Formula	Space group	Theory	Result
Au2ZnGa	P4/mmm	r2SCAN	states at the Fermi level per eV per atom of its element (Au 5d) 0.075; states at the Fermi level per eV per atom of its element (Zn 3d) 0.006; states at the Fermi level per eV per atom of its element (Ga 4s) 0.16; states at the Fermi level per eV per atom of its element (Ga 4p) 0.29
Sr3Au4Bi2	C2/m	r²SCAN+rVV10	states at the Fermi level per eV per atom of its element (Sr 4d) 0.22; states at the Fermi level per eV per atom of its element (Au 5d) 0.089; states at the Fermi level per eV per atom of its element (Bi 6s) 0.012; states at the Fermi level per eV per atom of its element (Bi 6p) 0.47
Sc6As2SeS3	C2/m	r2SCAN	states at the Fermi level per eV per atom of its element (Sc 3d) 0.72; states at the Fermi level per eV per atom of its element (As 4s) 0.003; states at the Fermi level per eV per atom of its element (As 4p) 0.077; states at the Fermi level per eV per atom of its element (Se 4p) 0.065; states at the Fermi level per eV per atom of its element (S 3p) 0.044
MnCu₄Zn₁₅	P4/mmm	r2SCAN	states at the Fermi level per eV per atom of its element (Mn 3d) 0.70; states at the Fermi level per eV per atom of its element (Cu 3d) 0.051; states at the Fermi level per eV per atom of its element (Zn 3d) 0.006
Ba₃CuGa₃	C2/m	r2SCAN	states at the Fermi level per eV per atom of its element (Ba 5d) 0.51; states at the Fermi level per eV per atom of its element (Cu 3d) 0.14; states at the Fermi level per eV per atom of its element (Ga 4s) 0.022; states at the Fermi level per eV per atom of its element (Ga 4p) 0.65
V₃Cr₂B₆	Cmmm	r2SCAN	states at the Fermi level per eV per atom of its element (V 3d) 0.96; states at the Fermi level per eV per atom of its element (Cr 3d) 1.08; states at the Fermi level per eV per atom of its element (B 2p) 0.072
Ba₆Pd₃Ag	P2₁/m	r2SCAN	states at the Fermi level per eV per atom of its element (Ba 5d) 0.73; states at the Fermi level per eV per atom of its element (Pd 4d) 0.046; states at the Fermi level per eV per atom of its element (Ag 4d) 0.021
SnAsSe₄	C2/m	r²SCAN+rVV10	states at the Fermi level per eV per atom of its element (Sn 5s) 0.017; states at the Fermi level per eV per atom of its element (Sn 5p) 0.015; states at the Fermi level per eV per atom of its element (As 4s) 0.37; states at the Fermi level per eV per atom of its element (As 4p) 0.033; states at the Fermi level per eV per atom of its element (Se 4p) 0.47
Gd₃Sn₇	Cmmm	r2SCAN	states at the Fermi level per eV per atom of its element (Gd 5d) 0.45; states at the Fermi level per eV per atom of its element (Gd 4f) 0.057; states at the Fermi level per eV per atom of its element (Sn 5s) 0.052; states at the Fermi level per eV per atom of its element (Sn 5p) 0.28
B2 ScCd	-	r2SCAN	states at the Fermi level per eV per atom of its element (Sc 3d) 1.30; states at the Fermi level per eV per atom of its element (Cd 4d) 0.020
Sc₈Ag	I4/mmm	r2SCAN	states at the Fermi level per eV per atom of its element (Sc 3d) 0.91; states at the Fermi level per eV per atom of its element (Ag 4d) 0.044
LaPd₅Sn₂	Immm	r2SCAN	states at the Fermi level per eV per atom of its element (La 5d) 0.69; states at the Fermi level per eV per atom of its element (La 4f) 0.088; states at the Fermi level per eV per atom of its element (Pd 4d) 0.38; states at the Fermi level per eV per atom of its element (Sn 5s) 0.054; states at the Fermi level per eV per atom of its element (Sn 5p) 0.66